According to PBEsol ΔSCF on r2SCAN+rVV10 geometries, an F atom (in a molecule with no bond to the surface; bonded to Cl; F-Cl 1.63 Å) of intact adsorbed ClF3 on fluorinated monoclinic HfO₂(1̄11) surface (18.3 F/nm²) (adsorbed at a surface density of 0.76 × 10¹⁴ per cm²) (remark: its lab check passed, but had no case like this; the surface is metastable, as it has a lower form; partly dissociated, with a bond stretched by over 18%; a bond of the surface opens; less sure, as electrons probably drifted into a level that the hole pulls down) has a core-level F 1s binding energy (from the vacuum level of the adsorbate-free surface, calibrated to one measured line) of 693.72 eV.
At the HSE06 ΔSCF on r2SCAN+rVV10 geometries level, an F atom (bonded to W; one of 6 alike) of intact adsorbed WF6 on AlN(101̄0) slab with each top Al terminated by a single NH₂ and each top N by a single H (adsorbed at a surface density of 1.08 × 10¹⁴ per cm²) (remark: its lab check passed, but had no case like this; at best metastable, as a reacted form is lower; a bond of the surface opens) shows a core-level F 1s binding energy (from the vacuum level of the adsorbate-free surface, calibrated to one measured line) of 688.37 eV.
At the PBEsol ΔSCF on r2SCAN+rVV10 geometries level, a surface F atom (bonded to Al of the adsorbate; accepting an H bond from N; 1.5 Å above the adsorbate-free surface's top heavy atom) beside reacted AlEt3 (split into C4H10AlF (with F from the slab, on F) and C2H5 (on Si)) on β-Si₃N₄(0001) with 6.0 F and 6.0 NH per nm² (adsorbed at a surface density of 0.67 × 10¹⁴ per cm²) (remark: its lab check passed, but had no case like this; other products may be lower) shows a core-level F 1s binding energy (from the vacuum level of the adsorbate-free surface, calibrated to one measured line) of 690.04 eV.
According to r2SCAN ΔSCF on r2SCAN+rVV10 geometries, an F atom (bonded to Si of the surface; accepting an H bond from N) of reacted NF3 (split into F2HN (with H from the slab, with no bond to the surface) and F (on Si)) on Si(110), with one H on each top Si atom (coverage 0.80 per nm²) (remark: other products may be lower) has a core-level F 1s binding energy (from the vacuum level of the adsorbate-free surface, calibrated to one measured line) of 690.44 eV.
At the PBEsol ΔSCF on r2SCAN+rVV10 geometries level, an F atom (bonded to W; F-W 1.83 Å; one of 2 alike) of intact adsorbed WF6 on clean monoclinic ZrO₂(1̄11) slab (adsorbed at a surface density of 0.75 × 10¹⁴ per cm²) (remark: its lab check passed, but had no case like this; at best metastable, as a reacted form is lower; less sure, as electrons probably drifted into a level that the hole pulls down) shows a core-level F 1s binding energy (from the vacuum level of the adsorbate-free surface, calibrated to one measured line) of 691.05 eV.
According to HSE06 ΔSCF on r2SCAN+rVV10 geometries, an F atom (in ClF2; bonded to Cl, and to Zn of the surface) of reacted ClF3 (split into ClF2 (on O and Zn) and F (on Zn)) on hydroxyl-covered wurtzite-type ZnO(0001) bearing 5.6 bridge-bonded OH groups per square nanometer (adsorbed at a surface density of 0.92 × 10¹⁴ per cm²) (remark: its lab check passed, but had no case like this; the slab has an unscreened polarization field; the slab's own field lowers the top's lines by roughly 0.2 eV against the substrate's; other products may be lower; less sure, as electrons probably drifted into a level that the hole pulls down) has a core-level F 1s binding energy (from the vacuum level of the adsorbate-free surface, calibrated to one measured line) of 687.40 eV.